Simulation summary

1. monoclinic Ga2O3, Sr substitutional on Ga, charge +1, spin 1, on the Ga site with 6 O at a mean 2.00 Å, about Cs symmetry, nucleus: Sr with 7 O at 2.25 to 2.87 Å, part of the defect, 2.39 Å from the atom with the most spin: HSE (remark: a lower, rearranged state exists; the isotropic part lacks core polarization) ⁸⁷Sr A-tensor principal component with the smallest absolute value -2.16 MHz, intermediate-magnitude principal value of the ⁸⁷Sr hyperfine tensor -5.17 MHz, largest-magnitude principal value of the ⁸⁷Sr hyperfine tensor -11.0 MHz